| formula | space group | method | remark | enthalpy of formation [eV/atom] |
|---|---|---|---|---|
| double perovskite Ca2AlNbO6 | - | GGA-PBEsol | - | -3.10 |
| LaAu3As2 | P-1 | MS1 | doubtful: it includes the strain energy of another functional's geometry | -0.57 |